First-principles data

Q: What does r2SCAN+rVV10 give for a shorted MIM structure with TiC(001) plates and a (001)-oriented P4mm PbZr0.5Ti0.5O3 insulator (17 cation planes thick, ending in PbO, ordered alloy, rock-salt TiC strained to fit the film, abrupt single-domain model, at the interface that the polarization points toward) (remark: not checked against measurements; the electrode is strained by up to 7.7%)?
A: The number of contacts from film O to electrode Ti, normalized by interface area is 3.1 per nm², the smallest interatomic separation between film-side O and electrode-side Ti is 2.03 Å, the average O–Ti contact length (O in the film, Ti in the electrode) is 2.03 Å, the number of contacts from film Pb to electrode Ti, normalized by interface area is 18.9 per nm², the smallest interatomic separation between film-side Pb and electrode-side Ti is 2.76 Å and the average Pb–Ti contact length (Pb in the film, Ti in the electrode) is 3.19 Å.

Q: What does r2SCAN+rVV10 give for a shorted capacitor of tetragonal (P4mm) KNbO3 (001) between TiN(001) electrodes (16 cation planes thick, ending in NbO2 below and KO above, rock-salt TiN strained to fit the film, started as one domain, polarized away from the top interface, at the interface that the polarization points away from) (remark: not checked against measurements; the electrode is strained by up to 6.0%)?
A: The number of contacts from film O to electrode Ti, normalized by interface area is 6.3 per nm², the smallest interatomic separation between film-side O and electrode-side Ti is 1.75 Å, the average O–Ti contact length (O in the film, Ti in the electrode) is 1.75 Å, the number of contacts from film K to electrode Ti, normalized by interface area is 31.7 per nm², the smallest interatomic separation between film-side K and electrode-side Ti is 3.04 Å and the average K–Ti contact length (K in the film, Ti in the electrode) is 3.45 Å.